Simulation summary

When the Au–Sb complex (Au_Si–Sb_Si) in diamond cubic silicon (charge -1, spin 1/2, about Cs symmetry, nucleus: Sb with 3 Si at 2.53 Å and 1 Au at 2.64 Å, part of the defect, 2.64 Å from the atom with the most spin) is calculated with HSE06, the ¹²¹Sb quadrupolar coupling constant CQ is 274 MHz, the EFG asymmetry parameter η is 0.00, the atomic spin population (Voronoi partitioning) is 0.006 electrons, the Ns↑ − Ns↓ in the atom's PAW sphere is -0.002 electrons, the p contribution to the site's PAW-sphere spin magnetisation is -0.004 electrons and the d-orbital spin population in the atom's PAW sphere is 0.004 electrons.